Calculated properties

At the r²SCAN level, the (131) facet of LaNiGe$_{2}$ in Cmcm (Ni termination above Ge) shows a Δz of surface Ni (positive away from the slab center) of -0.57 Å. At the r²SCAN level, the (001) facet of EuPd$_{2}$Si$_{2}$ in I4/mmm (half a plane of Eu termination above Si) shows a Δz of surface Eu (positive away from the slab center) of -0.15 Å.